Computed values

1. cubic Cr1 Fe2 V1 (F-43m, #216), (110) surface plane, 4.0 Å thick film: AM05 D(E) averaged from about 0.2 eV below to about 0.2 eV above E_F 1.235 states/eV per atom, degree of spin polarisation around E_F 2.00 %, largest local spin magnetic moment μ_spin 1.721 Bohr magnetons
2. hexagonal ordered InSe0.5S0.5 (P6_3mc, #186): HISS calculated largest gap near E_F 1.769 eV, calculated energy separation between the highest filled and lowest empty states 1.769 eV
3. monoclinic Ba1 Ir4 La8 (C2/m, #12), (110) surface plane, 4.1 Å thick film: PBEsol nearest-neighbor distance averaged over all atoms 2.771 Å, slab thickness between the outermost nuclei 3.458 Å, shortest interatomic distance 2.606 Å
4. delafossite SmCuO2: PBEsol D(E) averaged from about 0.2 eV below to about 0.2 eV above E_F 1.393 states/eV per atom, mean carrier speed at the Fermi energy 0.644 10⁵ m/s, degree of spin polarisation around E_F 100 %, largest local spin magnetic moment μ_spin 5.058 Bohr magnetons
5. tetragonal Al1 Cu1 Pt2 (P4/mmm, #123), substitutional Ta impurity at the Al site, 1 in every 8 substituted: PBEsol substitution energy 0.8 eV
6. Hf2Ir (Fd-3m), Sc substituting for Hf (6-fold site), 1 in 16: HSE06 (remark: doubtful: it includes the strain energy of another functional's geometry) substitution energy 0.2 eV
7. Ge3 S4 Se8 Sn3, 2D form: LDA electron affinity χ 5.7 eV
8. rhombohedral Al6 Ga3 Zn2 (R-3m, #166), neutral Ga antisite on the Zn site, cell size N_atoms = 44: r2SCAN+SOC D(E) averaged from about 0.4 eV below to about 0.4 eV above E_F 0.339 states/eV per atom
9. orthorhombic Au1 Ca1 Sr1 Zn1 (Amm2, #38), (010) surface plane, 6.5 Å thick film: PBEsol D(E) averaged from about 0.2 eV below to about 0.2 eV above E_F 0.734 states/eV per atom
10. VPt3S4Se4, Fe substituting for Pt (next to 3 S and 3 Se) in a sheet, 1 in 9: PBEsol (remark: doubtful: the cell isn't fully relaxed) work function φ 5.2 eV
11. HfZrCSi, (110) film, about 12 Å thick (on the ordered crystal's own axes), with Al for the outermost Si: r2SCAN work function φ 4.7 eV
12. orthorhombic Cr7 V1 (Cmmm, #65): HSE06 D(E) averaged from about 0.4 eV below to about 0.4 eV above E_F 0.400 states/eV per atom